HSE06 predicts that a defect pair of a substitutional Y impurity at the Hf site and a substitutional Y impurity at the Hf site in monoclinic HfO2 [P2_1/c, No. 14] has an Eb (positive if bound) for Y_{Hf}^× + Y_{Hf}^× ⇌ (Y_{Hf}-Y_{Hf})^× of 0.34 eV, an Eb (positive if bound) for Y_{Hf}′ + Y_{Hf}^× ⇌ (Y_{Hf}-Y_{Hf})′ of 0.14 eV and an Eb (positive if bound) for Y_{Hf}′ + Y_{Hf}′ ⇌ (Y_{Hf}-Y_{Hf})′′ of -0.19 eV.